According to rev-vdW-DF2, WMo3S6Te2 (Imm2) (remark: doubtful: the gap is so narrow that the bands may be inverted) has a harmonic mean of the directional hole effective masses of 2.204 m_0. At the r²SCAN level, Ca2ZnH6 (I4/mmm) shows a mean atomic volume of 10 Å³/atom. At the GGA-PBE level, Al4AsSb3 (P3m1) shows an isotropic shear modulus μ (Hill approximation) of 29.68 GPa, a VRH Young's modulus of 74.86 GPa, a stiffness matrix element C11 of 94.93 GPa, a stiffness matrix element C12 of 34.23 GPa and a stiffness matrix element C13 of 25.08 GPa. According to LAK, Cd4Zn2SSe5 (P3m1) has a harmonic mean of the directional hole effective masses of 0.426 m_0.